SOGGA predicts that hcp Cd [P63/mmc] has a resistivity times mean free path, ρλ (in the basal plane) of 12.46 10⁻¹⁶ Ω m² and a resistivity times mean free path, ρλ (along c) of 10.81 10⁻¹⁶ Ω m².

DFT-r2SCAN gives ScAgSn [P-6m2] a resistivity times mean free path, ρλ (in the basal plane) of 19.83 10⁻¹⁶ Ω m² and a resistivity times mean free path, ρλ (along c) of 11.90 10⁻¹⁶ Ω m².

DFT-PBEsol predicts that CdSb$_2$ [P-3m1] has a resistivity times mean free path, ρλ (in the basal plane) of 12.11 10⁻¹⁶ Ω m² and a resistivity times mean free path, ρλ (along c) of 12.42 10⁻¹⁶ Ω m².

WC predicts that Au [Fm-3m] (+1.5% [111] uniaxial strain) has a resistivity times mean free path, ρλ (in the basal plane) of 8.446 10⁻¹⁶ Ω m² and a resistivity times mean free path, ρλ (along c) of 8.551 10⁻¹⁶ Ω m².

DFT-PBEsol predicts that La$_3$ZnN [P4/mmm] has a resistivity times mean free path, ρλ (in the basal plane) of 10.34 10⁻¹⁶ Ω m², a resistivity times mean free path, ρλ (along c) of 19.12 10⁻¹⁶ Ω m², a Poisson's ratio (Hill average) of 0.276, a longitudinal speed of sound in a polycrystal of 3.849 km/s, a transverse speed of sound in a polycrystal of 2.142 km/s and an elastic Debye temperature of 248.4 K.

DFT-PBEsol gives TaIrNi [P63/mmc] a resistivity times mean free path, ρλ (in the basal plane) of 39.57 10⁻¹⁶ Ω m², a resistivity times mean free path, ρλ (along c) of 18.08 10⁻¹⁶ Ω m², a Poisson's ratio (Hill average) of 0.334, a longitudinal speed of sound in a polycrystal of 5.033 km/s, a transverse speed of sound in a polycrystal of 2.513 km/s and an elastic Debye temperature of 349.9 K.

DFT-r2SCAN predicts that La$_2$PTe [P4/mmm] (in the La$_2$AsTe lattice) has a resistivity times mean free path, ρλ (in the basal plane) of 21.34 10⁻¹⁶ Ω m² and a resistivity times mean free path, ρλ (along c) of 23.23 10⁻¹⁶ Ω m².

DFT-PBEsol predicts that NbWC [P4/nmm] has a resistivity times mean free path, ρλ (in the basal plane) of 8.709 10⁻¹⁶ Ω m², a resistivity times mean free path, ρλ (along c) of 7.667 10⁻¹⁶ Ω m², a Poisson's ratio (Hill average) of 0.273, a longitudinal speed of sound in a polycrystal of 6.383 km/s, a transverse speed of sound in a polycrystal of 3.566 km/s and an elastic Debye temperature of 504.4 K.

DFT-r2SCAN gives BaNiSi$_2$ [R3m] a resistivity times mean free path, ρλ (in the basal plane) of 18.59 10⁻¹⁶ Ω m² and a resistivity times mean free path, ρλ (along c) of 45.41 10⁻¹⁶ Ω m².

OFR2 predicts that Pt [Fm-3m] (+3% [001] uniaxial strain) has a resistivity times mean free path, ρλ (in the basal plane) of 3.551 10⁻¹⁶ Ω m², a resistivity times mean free path, ρλ (along c) of 3.654 10⁻¹⁶ Ω m², an energy relative to the unstrained cell of 6.322 meV/atom and a uniaxial stress, positive in tension of 4.712 GPa.

DFT-PBEsol predicts that TaZrC2 [R3m] (on the lattice of TaNbC2) has a resistivity times mean free path, ρλ (in the basal plane) of 10.10 10⁻¹⁶ Ω m² and a resistivity times mean free path, ρλ (along c) of 20.72 10⁻¹⁶ Ω m².

DFT-r2SCAN predicts that MoNi [P4/mmm] has a resistivity times mean free path, ρλ (in the basal plane) of 4.979 10⁻¹⁶ Ω m² and a resistivity times mean free path, ρλ (along c) of 7.888 10⁻¹⁶ Ω m².

DFT-PBEsol gives AuPd [P3m1] a resistivity times mean free path, ρλ (in the basal plane) of 7.660 10⁻¹⁶ Ω m² and a resistivity times mean free path, ρλ (along c) of 17.10 10⁻¹⁶ Ω m².

DFT-r2SCAN gives Zr$_2$CSn [R-3m] (in the Ti$_2$CSn lattice) a resistivity times mean free path, ρλ (in the basal plane) of 12.50 10⁻¹⁶ Ω m² and a resistivity times mean free path, ρλ (along c) of 16.13 10⁻¹⁶ Ω m².

DFT-r2SCAN gives RuPt$_2$ [I4/mmm] a resistivity times mean free path, ρλ (in the basal plane) of 4.179 10⁻¹⁶ Ω m² and a resistivity times mean free path, ρλ (along c) of 6.411 10⁻¹⁶ Ω m².

DFT-r2SCAN gives Sr$_2$CuZn [R3m] a resistivity times mean free path, ρλ (in the basal plane) of 15.13 10⁻¹⁶ Ω m² and a resistivity times mean free path, ρλ (along c) of 18.15 10⁻¹⁶ Ω m².

DFT-r2SCAN predicts that CsN$_2$ [I4/mmm] (in the CsO$_2$ lattice) has a resistivity times mean free path, ρλ (in the basal plane) of 21.99 10⁻¹⁶ Ω m² and a resistivity times mean free path, ρλ (along c) of 12.29 10⁻¹⁶ Ω m².

DFT-PBEsol predicts that BaAl$_2$AgGe [I4mm] has a resistivity times mean free path, ρλ (in the basal plane) of 18.60 10⁻¹⁶ Ω m², a resistivity times mean free path, ρλ (along c) of 149.4 10⁻¹⁶ Ω m², a Poisson's ratio (Hill average) of 0.253, a longitudinal speed of sound in a polycrystal of 4.494 km/s, a transverse speed of sound in a polycrystal of 2.586 km/s and an elastic Debye temperature of 304.9 K.

DFT-r2SCAN predicts that V$_2$CO [R3m] has a resistivity times mean free path, ρλ (in the basal plane) of 6.759 10⁻¹⁶ Ω m² and a resistivity times mean free path, ρλ (along c) of 13.68 10⁻¹⁶ Ω m².

DFT-r2SCAN gives LuSc2N [R-3m] a resistivity times mean free path, ρλ (in the basal plane) of 15.73 10⁻¹⁶ Ω m² and a resistivity times mean free path, ρλ (along c) of 10.13 10⁻¹⁶ Ω m².

DFT-PBEsol gives TaRh$_5$ [P-62m] a resistivity times mean free path, ρλ (in the basal plane) of 10.16 10⁻¹⁶ Ω m², a resistivity times mean free path, ρλ (along c) of 5.478 10⁻¹⁶ Ω m², a Poisson's ratio (Hill average) of 0.312, a longitudinal speed of sound in a polycrystal of 5.756 km/s, a transverse speed of sound in a polycrystal of 3.006 km/s and an elastic Debye temperature of 414.9 K.

DFT-PBEsol predicts that Nb2Ni2GeSi [P4mm] has a resistivity times mean free path, ρλ (in the basal plane) of 16.34 10⁻¹⁶ Ω m², a resistivity times mean free path, ρλ (along c) of 6.822 10⁻¹⁶ Ω m², a Poisson's ratio (Hill average) of 0.300, a longitudinal speed of sound in a polycrystal of 6.462 km/s, a transverse speed of sound in a polycrystal of 3.456 km/s and an elastic Debye temperature of 480.5 K.

AM05 gives ZrPtSi$_2$ [R-3m] a resistivity times mean free path, ρλ (in the basal plane) of 25.44 10⁻¹⁶ Ω m² and a resistivity times mean free path, ρλ (along c) of 20.69 10⁻¹⁶ Ω m².

DFT-r2SCAN gives MoRu$_2$Ag [P4/mmm] a resistivity times mean free path, ρλ (in the basal plane) of 4.475 10⁻¹⁶ Ω m² and a resistivity times mean free path, ρλ (along c) of 10.66 10⁻¹⁶ Ω m².